Computed values

With a mean-field microkinetic model on RPBE//rev-vdW-DF2 (worse than guessing on published processes), we obtain for thermal ALD of Rh on Rh(111) using sequential pulses of Rh(Me-amd)(CO)2, O2 and NH3 (doses: 10 Pa for 2 s then 100 Pa for 10 s then 100 Pa for 10 s, with 5 s purges, Me-amd: N,N'-dimethylacetamidinate) (remark: this model missed its lab check; the model has no sink for the precursor's carbon, so any that stays limits growth) a lowest temperature of the ALD window (scanned from 50 to 400 °C) of 75 °C.